We ran DFT (r2SCAN) on Pt7 Sc1 Si2 (space group No. 139) and found that its ⟨ε_2^inter⟩ (800–2500 nm) is 33.
When Al4 Cu7 Zn1 (space group No. 2) is calculated with DFT (r2SCAN), the density of states at the Fermi level is 0.18 per eV per atom.
We ran r²SCAN shifted to the HSE06 gap on Ac1 B2 La1 O6 (space group No. 15) and found that its direct absorption onset at α = 1 μm⁻¹ is 6.70 eV, its calculated absorption edge offset above E_g is 0.47 eV, its direct absorption onset at α = 10 μm⁻¹ is 7.20 eV, its α_direct at λ = 589 nm is 0.00 per μm and its theoretical maximum power conversion efficiency of a 0.5 μm thick solar cell from direct absorption is 0.0 %.
We ran DFT (r2SCAN) on In1 Ni1 Pt1 Zr1 (space group No. 216) and found that its stiffness matrix element C11 is 187 GPa, its stiffness matrix element C12 is 152 GPa and its stiffness matrix element C44 is 58.8 GPa.
We ran DFT (r2SCAN) on CaY3Ir (space group P21/m) and found that its density of states at the Fermi level is 0.86 per eV per atom.
We ran DFT (r2SCAN) on Co7 Rh1 (space group No. 187) and found that its density of states at the Fermi level is 0.75 per eV per atom.
We ran DFT (r2SCAN) on La2 Ni4 Rh1 Si3 (space group No. 115) and found that its n(Rh 4d) per atom summed over filled states is 8.4, its normalized first moment of the occupied Rh 4d projected density of states about E_F is -2.55 eV, its n(Si 3p) per atom summed over filled states is 3.0 and its normalized first moment of the occupied Si 3p projected density of states about E_F is -3.33 eV.
We ran DFT (r2SCAN) on Sn3 Sr5 (space group No. 140) and found that its modulus of elasticity in shear is 20.7 GPa, its Young's modulus is 50.2 GPa, its Poisson's ratio ν is 0.21, its crystallographic density D_x is 4.33 g/cm3, its incompressibility K is 28.4 GPa and its universal anisotropy index (5G_V/G_R + K_V/K_R − 6) is 0.37.